At the r2SCAN+rVV10 level, oxygen-deficient brookite TiO₂ with 1 O vacancy and 1 Ti-site Ca per 8 f.u. (stress-free P1 structure, lowest-energy arrangement identified) (remark: not checked against measurements; the brookite cell is partly reconstructed; the brookite cell's phonons weren't tested) shows a mean bond length of Ti of 1.905 Å, an effective coordination number of Ti of 5, a mean bond length of Ca of 2.299 Å and an effective coordination number of Ca of 6.6.